Task: estimate the SCAN+rVV10 result for a neutral Li vacancy in hexagonal LiKSO₄ (42 atoms per supercell).
Answer: cell spin magnetic moment 1 Bohr magnetons and largest atomic spin magnetic moment 0.092 Bohr magnetons

Task: estimate the DFT (r2SCAN) result for Ni replacing Cu in SnCdCu₂Se₃Te [Cm] (25% Ni substitution).
Answer: cell spin magnetic moment 1.083 Bohr magnetons and largest atomic spin magnetic moment 0.924 Bohr magnetons

Q: What does rVV10 give for a neutral Te vacancy in CoTeBr [Cm] (36 atoms per supercell) (remark: doubtful: it relaxed to a cell whose proportions differ from the given one's by over 8%)?
A: The cell spin magnetic moment is 4 Bohr magnetons and the largest atomic spin magnetic moment is 1.347 Bohr magnetons.

Task: estimate the hybrid DFT (HSE06) result for C replacing N (site 2 of 7) in Al₃Sc₄N₇ [R3m] (14.3% C substitution) (remark: doubtful).
Answer: cell spin magnetic moment 0.375 Bohr magnetons and largest atomic spin magnetic moment 0.310 Bohr magnetons

Task: estimate the DFT-PBEsol result for P replacing O (site 5 of 6) in Cu₃K₂Se₄O₁₂ [P1̄] (1/24 substitution) (remark: doubtful: the moment doesn't fit the electron count, so bands are partly filled on this k-mesh).
Answer: cell spin magnetic moment 4.297 Bohr magnetons and largest atomic spin magnetic moment 0.554 Bohr magnetons

Q: What does TASK give for a neutral Ta vacancy in TaSr₃LiO₆ [R3̄c] (44 atoms per supercell)?
A: The cell spin magnetic moment is 5 Bohr magnetons and the largest atomic spin magnetic moment is 0.562 Bohr magnetons.

Q: What does hybrid DFT (HSE06) give for Sc replacing Ni in ilmenite TiNiO₃ [R3̄] (12.5% Sc substitution) (remark: not the ground state)?
A: The cell spin magnetic moment is 13 Bohr magnetons and the largest atomic spin magnetic moment is 1.732 Bohr magnetons.

Task: estimate the DFT (LDA) result for a neutral Na vacancy (site 2 of 2) in ZnNa₂O₂ [P2₁/c] (40 atoms per supercell) (remark: doubtful: the moment doesn't fit the electron count, so bands are partly filled on this k-mesh).
Answer: cell spin magnetic moment 0.645 Bohr magnetons and largest atomic spin magnetic moment 0.070 Bohr magnetons

Task: estimate the SOGGA result for a neutral Bi vacancy in Ga2SbBi [P-4m2] (32-atom cell) (remark: doubtful).
Answer: cell spin magnetic moment 0.014 Bohr magnetons and largest atomic spin magnetic moment 0.001 Bohr magnetons

Task: estimate the r2SCAN+D4 result for a neutral F vacancy (10-fold site) in β1-ThK₂F₆ (27 atoms per supercell).
Answer: cell spin magnetic moment 1 Bohr magnetons and largest atomic spin magnetic moment 0.116 Bohr magnetons

Task: estimate the DFT (r2SCAN) result for Ba replacing Y in hexagonal Y₂O₃ [P3̄m1] (1/18 substitution).
Answer: cell spin magnetic moment 0.926 Bohr magnetons and largest atomic spin magnetic moment 0.136 Bohr magnetons

Task: estimate the DFT-PBEsol result for Hf replacing Cu in delafossite CuScO₂ [R3̄m] (1/7 substitution).
Answer: cell spin magnetic moment 1 Bohr magnetons and largest atomic spin magnetic moment 0.167 Bohr magnetons

Task: estimate the TASK result for Pt replacing Zn in orthorhombic ZnSiN₂ (1/8 substitution).
Answer: cell spin magnetic moment 1.998 Bohr magnetons and largest atomic spin magnetic moment 1.153 Bohr magnetons

Task: estimate the DFT (LDA) result for a neutral Na-on-Ir antisite in IrBaNaH₆ [F4̄3m] (72 atoms per supercell).
Answer: cell spin magnetic moment 2 Bohr magnetons and largest atomic spin magnetic moment 0.194 Bohr magnetons

Task: estimate the TASK result for Sb replacing Hg in HgAg₂SiS₄ [Pmn2₁] (1/4 substitution).
Answer: cell spin magnetic moment 1 Bohr magnetons and largest atomic spin magnetic moment 0.345 Bohr magnetons

Q: What does r2SCAN+rVV10 give for Cl replacing S (site 3 of 3) in AlLa₃MgS₇ [P6₃] (1/14 substitution) (remark: doubtful)?
A: The cell spin magnetic moment is 0.325 Bohr magnetons and the largest atomic spin magnetic moment is 0.031 Bohr magnetons.

Task: estimate the TM result for a neutral P vacancy (4-fold site) in Cd₄CsP₃ [P4/mmm] (32 atoms per supercell) (remark: doubtful).
Answer: cell spin magnetic moment 0.985 Bohr magnetons

Task: estimate the DFT-PBEsol result for Cr replacing Si (site 5 of 5) in 15R-SiC (1/35 substitution).
Answer: cell spin magnetic moment 2 Bohr magnetons and largest atomic spin magnetic moment 1.670 Bohr magnetons

Task: estimate the r2SCAN+rVV10 result for a neutral P vacancy (site 1 of 5) in Al₆In₂P₅As₃ [P3m1] (48 atoms per supercell) (remark: doubtful).
Answer: cell spin magnetic moment 1 Bohr magnetons

Task: estimate the DFT-PBEsol result for Ti replacing Y (5-fold site) in Sc₂Y₂La₂O₉ [Cm] (1/4 substitution).
Answer: cell spin magnetic moment 1 Bohr magnetons and largest atomic spin magnetic moment 0.107 Bohr magnetons

Q: What does r2SCAN+D3(BJ)-ATM give for F replacing O (site 1 of 3) in La₂Si₂O₇ [C2/m] (1/21 substitution)?
A: The cell spin magnetic moment is 1 Bohr magnetons and the largest atomic spin magnetic moment is 0.126 Bohr magnetons.

Task: estimate the r2SCAN+rVV10 result for Pt replacing Cu in Cu₂AgPS₄ [Pmn2₁] (1/8 substitution).
Answer: cell spin magnetic moment 1 Bohr magnetons and largest atomic spin magnetic moment 0.349 Bohr magnetons

Task: estimate the r2SCAN+rVV10 result for a neutral Sn vacancy (site 5 of 7) in Sn7Si9 [Cm] (48-atom cell) (remark: doubtful: the moment doesn't fit the electron count, so bands are partly filled on this k-mesh).
Answer: cell spin magnetic moment 0.668 Bohr magnetons and largest atomic spin magnetic moment 0.113 Bohr magnetons

Q: What does rVV10 give for Co replacing In (next to 1 Ga and 3 S) in GaInSSe [R3m] (25% Co substitution) (remark: doubtful: the moment doesn't fit the electron count, so bands are partly filled on this k-mesh)?
A: The cell spin magnetic moment is 1.188 Bohr magnetons and the largest atomic spin magnetic moment is 0.941 Bohr magnetons.

Q: What does DFT-PBEsol give for Bi replacing Pb (site 1 of 2) in Pb₃Mg₂S₅ [C2/m] (1/12 substitution) (remark: doubtful: the moment doesn't fit the electron count, so bands are partly filled on this k-mesh)?
A: The cell spin magnetic moment is 0.523 Bohr magnetons and the largest atomic spin magnetic moment is 0.034 Bohr magnetons.

Task: estimate the rVV10 result for Sn replacing Tl in HCuTlSeO₅ [P2₁/m] (1/4 substitution) (remark: not the ground state).
Answer: cell spin magnetic moment 3 Bohr magnetons and largest atomic spin magnetic moment 0.579 Bohr magnetons

Task: estimate the PBEsol+U result for N replacing O (next to 2 H) in H₂FePO₅ [C2/c] (5% N substitution) (remark: not the ground state).
Answer: cell spin magnetic moment 19 Bohr magnetons and largest atomic spin magnetic moment 4.347 Bohr magnetons

Task: estimate the mBEEF result for a neutral As vacancy in Ga3P2As [P63mc] (36-atom cell) (remark: doubtful: the moment doesn't fit the electron count, so bands are partly filled on this k-mesh).
Answer: cell spin magnetic moment 0.875 Bohr magnetons and largest atomic spin magnetic moment 0.112 Bohr magnetons

Task: estimate the hybrid DFT (HSE06) result for a neutral Cs vacancy (next to 7 Au) in AgAu₃Cs₄ [Pmm2] (32 atoms per supercell) (remark: doubtful).
Answer: cell spin magnetic moment 0.250 Bohr magnetons and largest atomic spin magnetic moment 0.014 Bohr magnetons

Task: estimate the r2SCAN+D3(BJ)-ATM result for N replacing O (next to 3 Sc) in Sc₂BaO₄ [Cmcm] (1/24 substitution).
Answer: cell spin magnetic moment 1 Bohr magnetons and largest atomic spin magnetic moment 0.695 Bohr magnetons

Task: estimate the DFT (r2SCAN) result for a neutral O vacancy (4-fold site) in Bi₂RuLiO₆ [P2₁/c] (40 atoms per supercell) (remark: not the ground state).
Answer: cell spin magnetic moment 10 Bohr magnetons and largest atomic spin magnetic moment 1.588 Bohr magnetons

Q: What does r2SCAN+D4 give for a neutral K vacancy in CuKS [P6₃/mmc] (24 atoms per supercell) (remark: doubtful)?
A: The cell spin magnetic moment is 0.500 Bohr magnetons and the largest atomic spin magnetic moment is 0.038 Bohr magnetons.